We ran TASK on N on O's site near the interface of amorphous HfO2 on amorphous InGaZn4O7 (1.7 Å into the amorphous HfO2 from interface 2, at a site bonded to 3 Hf) (remark: one site in one model; one charge is only metastable; includes a wider rearrangement of the stack; not converged with the cell's size; the same calculation in HSE06 missed its lab check) and found that its thermodynamic charge-state transition energy (+4/+3) measured from the valence band top of amorphous InGaZn4O7 is 2.48 eV.
When interstitial O atom in the vicinity of the a-Al2O3/a-InGaZn4O7 interface (0.1 Å into the amorphous Al2O3 from interface 1, bonded to 2 O at charge +2, bonded to 2 Al + 3 Zn at charge -2) is calculated with HISS (remark: one site in one model; a metastable level in HSE06; includes a wider rearrangement of the stack; the defect moves or rebonds away from this site; not converged with the cell's size; the same calculation in HSE06 missed its lab check), the thermodynamic charge-state transition energy (-1/-2) measured from the valence band top of amorphous InGaZn4O7 is 1.46 eV.